cubic MoMn<sub>2</sub>Al [Fm-3m] | AM05 | volume per atom 12 Å³/atom
hexagonal SrHfAu<sub>2</sub>Ga<sub>2</sub> [P-6m2] | PET-OMat-S (machine-learned potential) (remark: without LO-TO splitting) | highest Γ-point phonon frequency 196 cm⁻¹
monoclinic Mg3CdSSeTe2 [Cm], at 2 GPa | r2SCAN+D3(BJ) | mean high-frequency relative permittivity 5.053 | directionally averaged long-wavelength refractive index 2.248
rhombohedral BaCu<sub>3</sub> [R-3m] | vdW-DF-cx | theoretical energy gap 0.0 eV